Computed values

Formula	Case	Method	Voronoi atomic spin population ρ [electrons]
monoclinic HfO2	V_{O}–W_{Hf} center, charge +2, spin 1, on the O site with 3 Hf at a mean 2.08 Å, about C1 symmetry, nucleus: W with 6 O at 1.93 to 2.23 Å, part of the defect and with the most spin	r2SCAN on HSE06 geometries	1.329